C4H12N2O6V2 (P2_1/c, No. 14) was studied in r2SCAN+U+rVV10, where its N 2p orbital occupancy per atom equals 3.6, its occupied N 2p band centre relative to the VBM equals -6.53 eV, its H 1s orbital occupancy per atom equals 0.6, its occupied H 1s band centre relative to the VBM equals -5.22 eV, its V 3d orbital occupancy per atom equals 3.0 and its occupied V 3d band centre relative to the VBM equals -2.67 eV.
Within r2SCAN+U, Ba3Mn2NbO9 (C2/m, No. 12) is found to have a largest magnetic moment from the spin density integrated over an atomic sphere of 3.08 μB.
Within r2SCAN+U, K2NaTiF6 (Immm, No. 71) is found to have a Ti–F nearest-neighbor distance of 1.96 angstrom, a Na–F nearest-neighbor distance of 2.21 angstrom and a K–F nearest-neighbor distance of 2.92 angstrom.
FrCuCl3 (C2/c) was studied in r2SCAN+rVV10, where its magnetic moment per atom equals 0.00 μ_B/atom.
Within r2SCAN+rVV10, C12H17N3O2 (P-1, No. 2) is found to have an effective mass of electrons of 3.70 mₑ.
Within r2SCAN+rVV10, CaEu2I6 (P-31m, No. 162) is found to have an effective mass of electrons of 0.67 mₑ.
Sc3Pt2Au3 (P-62m, No. 189) was studied in r²SCAN, where its shear modulus of elasticity equals 46.0 GPa, its Young's modulus (Y) equals 123 GPa, its transverse contraction ratio equals 0.34, its ρ_calc equals 12.5 g cm⁻³, its bulk modulus under hydrostatic loading equals 125 GPa and its universal elastic anisotropy index equals 0.20.
Within r2SCAN+rVV10, Ba8CuN2 (C2/m, No. 12) is found to have a magnitude of the N quadrupole coupling constant of 0.249 MHz and a highest N NQR frequency of 0.247 MHz.
SmPt2Ge2 (P4/nmm) was studied in r²SCAN, where its L* (CIELAB colour) equals 73, its CIE a* equals 10, its CIE b* equals 8 and its CIE 1976 a,b chroma equals 13.
Within r2SCAN+rVV10, SrLa4As5 (Immm, No. 71) is found to have an enthalpy of formation of -1.67 eV/atom.
Pr2H2Br3Cl (P3m1, No. 156) was studied in HSE06 (remark: 4f levels left out), where its calculated band gap equals 4.73 eV.
Li2TlAg3Br6 (C2/m, No. 12) was studied in r2SCAN+rVV10 shifted to the HSE06 gap, where its absorption threshold for vertical transitions at α = 1 μm⁻¹ equals 3.97 eV, its calculated onset energy in excess of the band gap Eg equals 0.77 eV, its absorption threshold for vertical transitions at α = 10 μm⁻¹ equals 4.05 eV, its absorption coefficient at 589 nm from direct transitions equals 0.00 per μm and its ideal solar cell efficiency η (thickness L = 0.5 μm, direct absorption) equals 0.0 %.
Within HSE06, Cs2Li2RhO4 (Immm, No. 71) is found to have a calculated band gap of 1.82 eV.
C6H14Bi2I8N2O4S2 (P2_1, No. 4) was studied in r2SCAN+rVV10, where its average Bader volume of I equals 51.0 Å3.
BaAsSe3 (Pna21) was studied in r2SCAN+rVV10, where its occupied Se 4p band centre relative to EF equals -1.98 eV.
Within r²SCAN, La4Rh3Pt (Pmm2, No. 25) is found to have a bulk modulus of 83 GPa.